Computed values

At the HSE06 hybrid DFT level, Zn on Ga's site in beta-Ga2O3 (C2/m) (tetrahedral Ga site, charge -1) shows a distance from Zn to O (the 3 nearest O) of 1.93 Å, a stretching force constant between Zn and O (the 3 nearest O) of 8.2 eV/Å², a distance from Zn to O (the 4th nearest O) of 1.97 Å and a stretching force constant between Zn and O (the 4th nearest O) of 5.9 eV/Å².

According to r2SCAN meta-GGA, Zn on Mg's site in MgO (Fm-3m) (neutral) has a distance from Zn to O (the 6 nearest O) of 2.13 Å and a stretching force constant between Zn and O (the 6 nearest O) of 1.7 eV/Å².

According to r2SCAN meta-GGA, wurtzite zinc(II) oxide (P6₃mc) has a distance from Zn to O (the 3 nearest O) of 1.97 Å, a stretching force constant between Zn and O (the 3 nearest O) of 6.0 eV/Å², a distance from Zn to O (the 4th nearest O) of 1.98 Å and a stretching force constant between Zn and O (the 4th nearest O) of 5.6 eV/Å².